Q: What does r²SCAN+U and HSE06 give for the gadolinium molybdenum oxide Gd5Mo2O12 (P1)?
A: The highest polar longitudinal frequency is 768 cm-1.

Task: estimate the DFT (r2SCAN) result for fergusonite lutetium niobate.
Answer: vibrational free energy (50 K) 68 meV/atom, vibrational free energy (100 K) 66 meV/atom, vibrational free energy (200 K) 56 meV/atom, vibrational free energy (298 K) 40 meV/atom, vibrational free energy (600 K) -48 meV/atom and vibrational free energy (1000 K) -219 meV/atom

Q: What does DFT (r2SCAN) give for EuCuTeF (P4/nmm)?
A: The energy of formation is -2.1 eV per atom.

Q: What does r²SCAN+rVV10 and r²SCAN give for Bi2AsS2 (C2/m)?
A: The strongest infrared line is 109 cm-1, the strongest infrared line's intensity is 1052 km/mol, the total infrared intensity is 2927 km/mol and the highest polar longitudinal frequency is 302 cm-1.

Task: estimate the r²SCAN+U result for the magnesium nickel oxide MgNi4O8 (R-3m) (at 600 K).
Answer: lattice thermal conductivity 13 W/(m K), isotopically pure lattice thermal conductivity 14 W/(m K), lattice thermal conductivity in 100 nm grains 9.1 W/(m K), lattice thermal diffusivity 3.7 mm²/s, isochoric heat capacity 3.63 MJ/(m³ K) and heat capacity weighted anharmonic linewidth percent of frequency 1.3

Task: estimate the HSE06 + spin-orbit coupling result for black phosphorus.
Answer: undoped conductivity over relaxation time (300 K) 0.00039 ×10¹⁸ per Ω m s, undoped conductivity over relaxation time (600 K) 0.059 ×10¹⁸ per Ω m s and undoped conductivity over relaxation time (900 K) 0.44 ×10¹⁸ per Ω m s

Task: estimate the HSE06 + spin-orbit coupling result for Ta2PdSe2S4 (C2/m).
Answer: undoped conductivity over relaxation time (300 K) 35 ×10¹⁸ per Ω m s, undoped conductivity over relaxation time (600 K) 41 ×10¹⁸ per Ω m s and undoped conductivity over relaxation time (900 K) 47 ×10¹⁸ per Ω m s

Task: estimate the DFT (r2SCAN) result for the Sr-Ir-Sn compound Sr3Ir4Sn4 (I-43m).
Answer: mean phonon frequency (Sr) 102 cm-1, mean phonon frequency (Ir) 118 cm-1 and mean phonon frequency (Sn) 141 cm-1